* GeSi₃ (space group P4̄m2, no. 115), biaxial ε∥ = +2%, (100) plane: DFT (r2SCAN) lowest zone-center optical phonon frequency (negative if imaginary) 138.3 1/cm
* PtCoSi₄ (space group R3̄m, no. 166), with the lattice vectors of CoNiSi₄: DFT-PBEsol mean distance to the closest neighbouring atom 2.240 angstrom, average nearest-neighbor distance at the 8-coordinate Pt site 2.382 angstrom
* titanium(III) nitride, with the lattice vectors of HfN: r²SCAN+rVV10 N(E) within ~0.2 eV of EF 0.538 states/eV per atom, average vF 5.885 10⁵ m/s
* Zr₂PbBaO₆ (space group Cm, no. 8), biaxial ε∥ = -0.75%, (100) plane: mBJ theoretical Eg^dir 4.591 eV